r2SCAN with HSE06 band edges predicts that F on O's site in BaAl2(P2O7)2 (P-1) (site 2i at 0.23 0.64 0.98, in the growth that favours it most) has an E_f(q = +1, EF = E_VBM) of -2.52 eV, an E_f(q = 0, EF = E_VBM) of 1.97 eV and an E_f(q = -1, EF = E_VBM) of 5.67 eV.
r2SCAN with HSE06 band edges gives sulfur substituting for nitrogen in wurtzite-derived Mg2PN3 (Wyckoff position 8b at (0.14, 0.2, 0.55), most favourable chemical potential limit for the defect) an E_f(q = +1, EF = E_VBM) of 0.43 eV, an E_f(q = 0, EF = E_VBM) of 4.22 eV and an E_f(q = -1, EF = E_VBM) of 7.19 eV.
r2SCAN+rVV10 with HSE06 band edges gives chlorine substituting for sulfur in Se2S (C2, No. 5) (at the chemical potential limit most favorable to the defect) an E_f(q = +1, EF = E_VBM) of 0.83 eV, an E_f(q = 0, EF = E_VBM) of 1.33 eV and an E_f(q = -1, EF = E_VBM) of 2.51 eV.
r2SCAN with HSE06 band edges gives Al vacancy in T2-MgAl2C2 (P-3m1) (in the growth that favours it most) an E_f(q = -1, EF = E_VBM) of 5.29 eV, an E_f(q = -2, EF = E_VBM) of 5.53 eV and an E_f(q = -3, EF = E_VBM) of 6.62 eV.